Simulation summary

Q: What does GGA-PBEsol give for InGaAl3P5 (space group Imm2) (-2.4% biaxial strain in the (010) plane)?
A: The unit-cell parameter a is 3.824 Å, the lattice parameter b is 3.990 Å, the unit-cell edge length c is 27.07 Å, the volumetric mass density is 3.381 g/cm³, the average nearest-neighbor distance is 2.354 Å and the distance from indium to the closest atom in its first coordination shell is 2.483 Å.

Q: What does GGA-PBEsol give for rock-salt ScN (space group Fm-3m)?
A: The DOS near E<sub>F</sub> (about ±0.2 eV) is 0.029 states/eV per atom, the polycrystalline shear modulus in the Voigt-Reuss-Hill approximation is 167.5 GPa, the modulus of elasticity (Hill average) is 398.6 GPa, the c<sub>11</sub> is 430.3 GPa, the c<sub>12</sub> is 106.0 GPa and the c<sub>44</sub> is 171.2 GPa.

Q: What does PBEsol+SOC give for TaWMoP<sub>3</sub> (space group Cm)?
A: The theoretical bandgap is 0.00 eV.

Q: What does rVV10 give for TiMoS<sub>2</sub>Se<sub>2</sub> (space group P3m1)?
A: The unit-cell parameter a is 3.363 Å, the unit-cell edge length c is 12.57 Å, the volumetric mass density is 4.935 g/cm³, the average nearest-neighbor distance is 2.489 Å, the distance from sulfur to the closest atom in its first coordination shell is 2.419 Å and the distance from S to its farthest first-shell neighbor is 2.459 Å.

Task: estimate the LDA result for SnGe2Si3N8 (space group C2) (-1.6% biaxial strain in the (001) plane).
Answer: theoretical minimum vertical band gap 2.537 eV

Q: What does PBE0 give for In<sub>2</sub>Ga<sub>3</sub>AlN<sub>6</sub> (space group P3m1)?
A: The theoretical minimum vertical band gap is 2.234 eV.

Q: What does Stillinger-Weber (force field) give for CdZnSSe (space group P3m1) (+2.4% biaxial strain in (0001), no Poisson relaxation) (remark: without LO-TO splitting)?
A: The top zone-centre optical mode is 410 cm⁻¹.

Q: What does GGA-PBEsol give for Nb4TaN5 (space group I4/mmm)?
A: The volumetric mass density is 9.824 g/cm³, the average nearest-neighbor distance is 2.167 Å, the unit-cell parameter a is 3.089 Å, the unit-cell edge length c is 22.05 Å and the average Ta-site bond length (6 nearest neighbors) is 2.163 Å.